r2SCAN run on orthorhombic GeIrPr (Pnma, No. 62) finished: CIE 1976 lightness = 72, a* value = -1, CIELAB b* = -2, CIELAB chroma = 2
r2SCAN run on Sr2Pd6Ge (C2/m) finished: CIE 1976 lightness = 77, a* value = 2, CIELAB b* = 3, CIELAB chroma = 4
r2SCAN run on tetragonal Bi₂InPd₇ (I4/mmm, No. 139) finished: CIE 1976 lightness = 84, a* value = 0.00, CIELAB b* = 6, CIELAB chroma = 6
r2SCAN run on cubic CoMgNiZr (F-43m, No. 216) finished: CIE 1976 lightness = 77, a* value = 2, CIELAB b* = 5, CIELAB chroma = 6
r2SCAN run on cubic GaMg₃Rh₂ (Fd-3m, No. 227) finished: CIE 1976 lightness = 79, a* value = 3, CIELAB b* = -4, CIELAB chroma = 5
r2SCAN run on Ta3Nb4 (I4/mmm) finished: CIE 1976 lightness = 74, a* value = 3, CIELAB b* = -4, CIELAB chroma = 5
r2SCAN run on BaPtAl9 (P63/mmc) finished: CIE 1976 lightness = 85, a* value = 1, CIELAB b* = -1, CIELAB chroma = 1
r2SCAN run on Heusler AlNi₂Ta finished: CIE 1976 lightness = 73, a* value = -6, CIELAB b* = 4, CIELAB chroma = 7
r2SCAN run on SrCa2Pd7Pt2 (R-3m) finished: CIE 1976 lightness = 81, a* value = 0.00, CIELAB b* = 5, CIELAB chroma = 5
r2SCAN run on cubic GeSc₆Zn₂₃ (Fm-3m, No. 225) finished: CIE 1976 lightness = 79, a* value = 6, CIELAB b* = 2, CIELAB chroma = 6
r2SCAN run on orthorhombic NiSZr₃ (Pnma, No. 62) finished: CIE 1976 lightness = 77, a* value = 1, CIELAB b* = 2, CIELAB chroma = 2
r2SCAN run on cubic Fe₂RhTi (F-43m, No. 216) finished: CIE 1976 lightness = 80, a* value = 2, CIELAB b* = 1, CIELAB chroma = 2
r2SCAN run on hexagonal AuBiC₂Sc₄ (P-6m2, No. 187) finished: CIE 1976 lightness = 74, a* value = -2, CIELAB b* = -2, CIELAB chroma = 3
r2SCAN run on cubic CdLu₃N (Pm-3m, No. 221) finished: CIE 1976 lightness = 74, a* value = -5, CIELAB b* = -2, CIELAB chroma = 5
r2SCAN run on orthorhombic Al₃Pt (Cmcm, No. 63) finished: CIE 1976 lightness = 81, a* value = 2, CIELAB b* = -1, CIELAB chroma = 2
r2SCAN+rVV10 run on monoclinic BiPb₂Se₆Tl₃ (C2/m, No. 12) finished: CIE 1976 lightness = 71, a* value = -4, CIELAB b* = -6, CIELAB chroma = 7
r2SCAN run on La2Rh4Ge3P (P-4m2) finished: CIE 1976 lightness = 72, a* value = 1, CIELAB b* = -3, CIELAB chroma = 3
r2SCAN+rVV10 run on monoclinic Ba₄I₂SnTe (P2/m, No. 10) finished: CIE 1976 lightness = 54, a* value = 3, CIELAB b* = 2, CIELAB chroma = 4
r2SCAN run on tetragonal Cu₂InLa₂Pd₅ (P4/mbm, No. 127) finished: CIE 1976 lightness = 78, a* value = 0.00, CIELAB b* = 3, CIELAB chroma = 3
r2SCAN+U run on monoclinic CoCuNaO₄ (P2/m, No. 10) finished: CIE 1976 lightness = 64, a* value = -3, CIELAB b* = 18, CIELAB chroma = 18
r2SCAN run on AcScPd2Ga2 (P-3m1) finished: CIE 1976 lightness = 71, a* value = 4, CIELAB b* = 1, CIELAB chroma = 4
r2SCAN+rVV10 run on simple cubic polonium finished: CIE 1976 lightness = 99, a* value = 0.00, CIELAB b* = 0.00, CIELAB chroma = 0.00
r2SCAN run on rhombohedral Mg₃Sn₂ (R-3c, No. 167) finished: CIE 1976 lightness = 81, a* value = -3, CIELAB b* = -11, CIELAB chroma = 11
r2SCAN run on PtAu2In4 (P-1) finished: CIE 1976 lightness = 87, a* value = -1, CIELAB b* = 2, CIELAB chroma = 2